Computed values

Hf3ZrCN3 (space group R3m), neutral N vacancy (site 1 of 3), 32-atom cell, from the pure elements; GGA-PBE; ΔEf: 3.21 eV
tetragonal Al3BN4 (space group P-42m, No. 111), neutral Al-on-B antisite, (001) biaxial strain ε = +2.4%, 32-atom cell, relative to the pure elements; GGA-PBEsol; ΔEf: -2.08 eV
CsCl-type RuAl, neutral Al-on-Ru antisite, supercell size: 32 atoms, chemical potential limit: Ru-rich; GGA-PBEsol; ΔEf: 1.40 eV
C15 MgZn2, neutral Zn vacancy defect, supercell size: 24 atoms, chemical potential limit: Mg-rich; PET-OMAD-S (machine-learned potential); ΔEf: 0.31 eV
trigonal Ga6P3As2Sb (space group P3m1, No. 156), neutral Ga-on-P antisite (site 2 of 3), 36-atom supercell, referenced to the pure elements; GGA-PBE; ΔEf: 1.74 eV
Li16Nb2N8O (space group R-3), neutral Li vacancy (next to 5 Li and 4 N), 27-atom cell, from the pure elements; MACE-MPA-0 (machine-learned potential); ΔEf: 1.60 eV
tetragonal CoAl3 (space group P4/mmm, No. 123), neutral Al vacancy defect (13-fold site), supercell size: 32 atoms, chemical potential limit: Co-rich; MACE-MPA-0 (machine-learned potential); ΔEf: 1.46 eV
monoclinic Si7Ge6Sn (space group Cm, No. 8), neutral Si vacancy defect (site 7 of 7), 42-atom supercell, referenced to the pure elements; r²SCAN (remark: doubtful: it includes the strain energy of another functional's geometry); ΔEf: 1.16 eV
trigonal ZrTa2C3 (space group P-3m1, No. 164), neutral Ta vacancy defect, 24-atom supercell, referenced to the pure elements; r2SCAN+SOC (remark: doubtful: it includes the strain energy of another functional's geometry); ΔEf: 5.58 eV
hexagonal NbSiC2 (space group P63mc, No. 186), neutral C-on-Si antisite, 32-atom supercell, referenced to the pure elements; PET-OMat-S (machine-learned potential); ΔEf: 4.07 eV
ZrTiC2 (space group R-3m), neutral Ti-on-Zr antisite, 28-atom cell, from the pure elements; GGA-PBE; ΔEf: 0.20 eV
orthorhombic PdS2 (space group Pbca, No. 61), neutral Pd-on-S antisite, supercell size: 24 atoms, chemical potential limit: S-rich; GGA-PBE (remark: doubtful: it includes the strain energy of another functional's geometry); ΔEf: 1.86 eV
triclinic Na7Al3O8 (space group P-1, No. 2), neutral interstitial Li, 36-atom supercell, referenced to the pure elements; DFT-LDA (remark: doubtful: it includes the strain energy of another functional's geometry); ΔEf: 0.61 eV
rhombohedral GeC (space group R3m, No. 160), neutral Ge vacancy defect (site 4 of 5), supercell size: 30 atoms, chemical potential limit: Ge-rich; MACE-MPA-0 (machine-learned potential); ΔEf: 4.85 eV
triclinic Ge2BiSbTe5 (space group P1, No. 1), neutral Sb vacancy defect (site 2 of 2), 36-atom supercell, referenced to the pure elements; GGA-PBEsol (remark: doubtful); ΔEf: 1.16 eV
orthorhombic Li2Mg (space group Cmcm, No. 63), neutral Mg vacancy defect, supercell size: 36 atoms, chemical potential limit: Li-rich; PBE+D3(BJ) (remark: doubtful: it includes the strain energy of another functional's geometry); ΔEf: 0.76 eV
cubic VPtSi (space group F-43m, No. 216), neutral vanadium vacancy defect, 24-atom supercell, referenced to the pure elements; SevenNet-0 (machine-learned potential); ΔEf: 0.59 eV
ordered GaSe0.625S0.375, neutral S vacancy defect (site 1 of 3) in a sheet, 32-atom supercell, referenced to the pure elements; r2SCAN+D3(BJ) (remark: doubtful: it includes the strain energy of another functional's geometry); ΔEf: 3.37 eV
HfAsI (space group P3m1), neutral Hf interstitial, under -1% of biaxial strain in the (0001) plane (on the ordered crystal's own axes), 27-atom cell, from the pure elements; PBE+D3(BJ) (remark: doubtful); ΔEf: 0.48 eV
tetragonal CuAgIn2S4 (space group P-4m2, No. 115), neutral In-on-Cu antisite, 32-atom supercell, referenced to the pure elements; r2SCAN+D3(BJ)-ATM (remark: doubtful); ΔEf: 1.94 eV
rhombohedral InGa2Al2N5 (space group R3m, No. 160), neutral Ga vacancy defect (site 2 of 2), 30-atom supercell, referenced to the pure elements; GGA-PBEsol; ΔEf: 7.21 eV
trigonal Sn3SSeTe (space group P3m1, No. 156), neutral Sn vacancy defect (next to 3 S and 3 Se), 24-atom supercell, referenced to the pure elements; MS2 (remark: doubtful: it includes the strain energy of another functional's geometry); ΔEf: 0.55 eV
ZnTe (space group Imm2), neutral Te vacancy, under -3% of biaxial strain in the (110) plane, 32-atom cell, Te-rich; BLYP (remark: doubtful: it includes the strain energy of another functional's geometry); ΔEf: 2.04 eV
NbS2 (space group P63/mmc), neutral S vacancy, 24-atom cell, S-rich; optB88-vdW (remark: doubtful: it includes the strain energy of another functional's geometry); ΔEf: 2.73 eV
rhombohedral ordered SnS1.25Se0.75 (space group R3m, No. 160), neutral Se-on-S antisite (site 2 of 3), 24-atom supercell, referenced to the pure elements; DFT-LDA (remark: doubtful); ΔEf: 0.35 eV
Cd6SSe5 (space group P3m1), neutral Cd vacancy (site 2 of 6), 36-atom cell, from the pure elements; MACE-MPA-0 (machine-learned potential); ΔEf: 2.48 eV
tetragonal ordered Sc0.5Al0.5N (space group P4/mmm, No. 123), neutral Sc-on-Al antisite, 32-atom supercell, referenced to the pure elements; GGA-PBEsol; ΔEf: -2.10 eV
trigonal Pb6SSe3Te2 (space group P3m1, No. 156), neutral S-on-Se antisite (site 1 of 3), 48-atom supercell, referenced to the pure elements; r²SCAN; ΔEf: 0.05 eV
AlN, neutral Al vacancy defect in a sheet, supercell size: 32 atoms, chemical potential limit: N-rich; optB88-vdW (remark: doubtful: it includes the strain energy of another functional's geometry); ΔEf: 7.74 eV
orthorhombic ordered Sn0.5Si0.5O2 (space group Cmmm, No. 65), neutral Sn vacancy defect, 24-atom supercell, referenced to the pure elements; DFT-LDA (remark: doubtful: it includes the strain energy of another functional's geometry); ΔEf: 9.84 eV
trigonal TaMoS2Se2 (space group P3m1, No. 156), neutral Ta vacancy defect, 24-atom supercell, referenced to the pure elements; DFT-LDA (remark: doubtful: it includes the strain energy of another functional's geometry); ΔEf: 4.37 eV
tetragonal Ba2ZrSnO6 (space group P4/mmm, No. 123), neutral Ba self-interstitial, 30-atom supercell, referenced to the pure elements; MACE-MPA-0 (machine-learned potential); ΔEf: 7.32 eV